gallium dangling bond back-bonded to three arsenic atoms near the interface of Al2O3 with the (110) surface of In0.5Ga0.5As, 1.2 Å into the In0.5Ga0.5As from interface 1, the upper (110) face of In0.5Ga0.5As against Al2O3, total charge 0, reaction: Ga• + H2 → Ga-H + H by r²SCAN (remark: one path at one site in one model; the released atom ends up bonded, not free; not checked against measurements) -> IS energy referenced to the separated reactants, neutral dangling bond and gas-phase H2 0.20 eV, transition-state energy, ETS, with the bare neutral dangling bond and H2 in the gas phase as the energy zero 0.79 eV
near-interface Si dangling bond (back bonds: 2 Si, 1 O) in an Al2O3/SiO2/Si(001) stack, 0.5 Å into the Si from interface 1, the upper (001) face of Si against SiO2, total charge 0, reaction: Si• + H2 → Si-H + H by RPBE (remark: one path at one site in one model; the released atom ends up bonded, not free; the same calculation in HSE06 missed its lab check) -> IS energy referenced to the separated reactants, neutral dangling bond and gas-phase H2 0.51 eV, transition-state energy, ETS, with the bare neutral dangling bond and H2 in the gas phase as the energy zero 1.43 eV, ΔEFS vs. DB⁰ + H2(g) 0.54 eV